Relaxed structures from a DFT study of N on P's site next to a vacancy of P in GaP (F-43m)

They can include metastable forms, forms that only their symmetry keeps from distorting, and reference structures, such as a clean host or a free molecule. Many lattices were held, and may come from another functional. Learned potentials proposed many of the starting structures, and made any amorphous part.

A supercell with the defect (32 Ga, 1 N and 30 P atoms, charge +3), relaxed in r2SCAN:
63
Lattice="0 0 10.9039 0 10.9039 0 -10.9039 0 0" pbc="T T T"
Ga -5.448 0.011 0.004
Ga -8.124 2.732 0.001
Ga -2.711 2.724 0.034
Ga -0.027 5.451 0
Ga -0.042 10.903 0.026
Ga -2.846 7.98 0.205
Ga -8.448 8.452 0.286
Ga -4.972 5.372 0.481
P -9.521 1.367 1.363
P -4.078 1.355 1.374
P -1.39 4.13 1.379
P -6.764 4.155 1.379
P -9.552 6.775 1.397
N -4.02 6.786 1.432
P -6.704 9.47 1.384
P -1.41 9.491 1.379
Ga -5.248 7.981 2.605
Ga -2.709 0.001 2.742
Ga -5.416 2.723 2.742
Ga -0.008 2.735 2.735
Ga -2.801 5.583 2.652
Ga -8.15 10.894 2.736
Ga -8.15 5.457 2.771
Ga -0.011 8.203 2.752
P -6.744 6.815 4.046
P -4.073 9.491 4.042
P -6.797 1.364 4.077
P -1.354 1.365 4.097
P -9.535 4.089 4.088
P -4.072 4.13 4.062
P -1.388 6.832 4.064
P -9.528 9.549 4.09
Ga -8.186 2.7 5.43
Ga -2.717 2.735 5.444
Ga -0.043 5.433 5.411
Ga -5.451 5.452 5.425
Ga -8.138 8.176 5.388
Ga -2.7 8.203 5.441
Ga -5.426 10.902 5.412
Ga -10.9 0.006 5.455
P -9.539 1.362 6.817
P -4.088 1.367 6.834
P -6.777 4.067 6.804
P -1.364 4.088 6.822
P -4.054 6.775 6.804
P -9.582 6.866 6.773
P -1.361 9.55 6.827
P -6.842 9.559 6.799
Ga -8.486 5.173 7.869
Ga -5.166 8.451 7.909
Ga -8.17 0.039 8.187
Ga -5.451 2.732 8.231
Ga -0.022 2.699 8.171
Ga -2.681 5.457 8.206
Ga -0.064 8.177 8.217
Ga -2.716 10.893 8.205
P -9.559 9.56 9.514
P -6.798 1.358 9.557
P -1.376 1.364 9.559
P -9.551 4.067 9.578
P -4.074 4.156 9.591
P -1.405 6.815 9.612
P -4.067 9.47 9.652

A supercell with the defect (32 Ga, 1 N and 30 P atoms, charge +3), relaxed in HSE06:
63
Lattice="0 0 10.9039 0 10.9039 0 -10.9039 0 0" pbc="T T T"
Ga -5.447 0.011 0.004
Ga -8.123 2.732 0.001
Ga -2.711 2.724 0.033
Ga -0.027 5.451 0
Ga -0.042 10.903 0.024
Ga -2.85 7.976 0.211
Ga -8.451 8.458 0.293
Ga -4.965 5.371 0.487
P -9.521 1.367 1.362
P -4.079 1.355 1.373
P -1.392 4.132 1.38
P -6.763 4.158 1.377
P -9.552 6.774 1.398
N -4.021 6.783 1.431
P -6.702 9.47 1.386
P -1.411 9.49 1.377
Ga -5.241 7.976 2.602
Ga -2.71 -0.001 2.742
Ga -5.419 2.724 2.741
Ga -0.008 2.734 2.734
Ga -2.801 5.589 2.65
Ga -8.149 10.895 2.736
Ga -8.149 5.456 2.772
Ga -0.011 8.202 2.752
P -6.742 6.817 4.044
P -4.075 9.49 4.041
P -6.796 1.365 4.076
P -1.355 1.365 4.096
P -9.535 4.088 4.089
P -4.071 4.132 4.059
P -1.389 6.833 4.064
P -9.528 9.55 4.089
Ga -5.428 -0.001 5.41
Ga -8.184 2.698 5.43
Ga -2.717 2.735 5.444
Ga -0.044 5.434 5.41
Ga -5.451 5.451 5.424
Ga -8.137 8.175 5.387
Ga -2.7 8.202 5.441
Ga -10.901 0.005 5.455
P -9.538 1.362 6.817
P -4.09 1.367 6.835
P -6.777 4.067 6.803
P -1.364 4.088 6.824
P -4.054 6.774 6.803
P -9.585 6.868 6.771
P -1.362 9.55 6.827
P -6.842 9.56 6.797
Ga -8.495 5.167 7.86
Ga -5.159 8.458 7.904
Ga -8.169 0.038 8.187
Ga -5.451 2.733 8.232
Ga -0.021 2.697 8.173
Ga -2.681 5.457 8.208
Ga -0.065 8.176 8.219
Ga -2.716 10.895 8.207
P -9.559 9.56 9.514
P -6.799 1.358 9.557
P -1.376 1.365 9.56
P -9.552 4.067 9.578
P -4.076 4.158 9.594
P -1.408 6.817 9.614
P -4.065 9.47 9.653

A supercell with the defect (32 Ga, 1 N and 30 P atoms, charge +3), relaxed in PBEsol:
63
Lattice="0 0 10.9039 0 10.9039 0 -10.9039 0 0" pbc="T T T"
Ga -5.447 0.009 0.005
Ga -8.123 2.732 0.001
Ga -2.71 2.722 0.037
Ga -0.026 5.452 0
Ga -0.041 10.902 0.024
Ga -2.849 7.975 0.21
Ga -8.455 8.462 0.296
Ga -4.964 5.364 0.489
P -9.523 1.368 1.362
P -4.078 1.353 1.374
P -1.39 4.131 1.38
P -6.763 4.15 1.383
P -9.554 6.772 1.403
N -4.018 6.784 1.434
P -6.702 9.473 1.393
P -1.411 9.491 1.378
Ga -2.802 5.586 2.649
Ga -5.242 7.975 2.603
Ga -2.71 -0.001 2.742
Ga -5.415 2.722 2.742
Ga -0.008 2.735 2.735
Ga -8.151 10.895 2.735
Ga -8.149 5.455 2.774
Ga -0.01 8.203 2.75
P -6.742 6.817 4.045
P -4.075 9.49 4.04
P -6.798 1.365 4.076
P -1.356 1.366 4.096
P -9.536 4.088 4.089
P -4.071 4.131 4.061
P -1.39 6.834 4.063
P -9.531 9.553 4.089
Ga -8.185 2.7 5.431
Ga -2.717 2.735 5.445
Ga -0.044 5.434 5.41
Ga -5.451 5.452 5.425
Ga -8.139 8.178 5.383
Ga -2.702 8.203 5.442
Ga -5.428 10.902 5.411
Ga -10.902 0.008 5.454
P -9.54 1.362 6.816
P -4.09 1.367 6.834
P -6.775 4.064 6.801
P -1.364 4.087 6.823
P -4.05 6.772 6.802
P -9.59 6.872 6.765
P -6.845 9.563 6.794
P -1.363 9.553 6.825
Ga -8.5 5.165 7.854
Ga -5.156 8.462 7.901
Ga -8.17 0.04 8.186
Ga -5.451 2.732 8.233
Ga -0.02 2.7 8.172
Ga -2.68 5.456 8.209
Ga -0.068 8.178 8.217
Ga -2.717 10.895 8.205
P -9.562 9.563 9.511
P -6.798 1.357 9.558
P -1.376 1.365 9.558
P -9.553 4.064 9.579
P -4.069 4.15 9.593
P -1.406 6.817 9.614
P -4.058 9.473 9.654

A supercell with the defect (32 Ga, 1 N and 30 P atoms, charge +3), relaxed in RPBE:
63
Lattice="0 0 10.9039 0 10.9039 0 -10.9039 0 0" pbc="T T T"
Ga -5.446 0.009 0.005
Ga -8.123 2.73 0.002
Ga -2.716 2.728 0.031
Ga -0.026 5.45 0
Ga -0.036 10.899 0.024
Ga -2.844 7.983 0.203
Ga -8.429 8.436 0.267
Ga -4.991 5.384 0.462
P -9.52 1.366 1.362
P -4.079 1.355 1.372
P -1.39 4.129 1.38
P -6.773 4.16 1.371
P -9.547 6.769 1.392
N -4.024 6.791 1.428
P -6.699 9.466 1.385
P -1.409 9.492 1.374
Ga -5.249 7.982 2.607
Ga -2.711 0 2.742
Ga -5.421 2.728 2.736
Ga -0.007 2.733 2.733
Ga -2.8 5.58 2.652
Ga -0.006 8.201 2.745
Ga -8.147 10.891 2.73
Ga -8.152 5.456 2.774
P -6.744 6.817 4.047
P -4.078 9.492 4.043
P -6.797 1.366 4.077
P -1.356 1.365 4.096
P -9.535 4.088 4.09
P -4.071 4.128 4.061
P -1.386 6.832 4.066
P -9.53 9.551 4.087
Ga -8.183 2.705 5.435
Ga -2.718 2.734 5.446
Ga -5.451 5.45 5.425
Ga -0.038 5.436 5.417
Ga -8.14 8.177 5.384
Ga -2.708 8.201 5.445
Ga -5.428 10.9 5.416
Ga -10.901 0.006 5.454
P -9.539 1.364 6.817
P -4.09 1.366 6.836
P -6.771 4.07 6.81
P -1.361 4.087 6.825
P -4.059 6.769 6.809
P -9.579 6.875 6.776
P -6.848 9.555 6.801
P -1.365 9.551 6.826
Ga -8.469 5.194 7.886
Ga -5.185 8.435 7.927
Ga -8.171 0.04 8.185
Ga -5.45 2.73 8.233
Ga -0.016 2.703 8.175
Ga -2.678 5.457 8.205
Ga -0.067 8.177 8.215
Ga -2.722 10.891 8.208
P -9.555 9.556 9.507
P -6.798 1.355 9.558
P -1.375 1.365 9.559
P -9.545 4.07 9.584
P -4.082 4.16 9.584
P -1.405 6.818 9.612
P -4.066 9.466 9.656
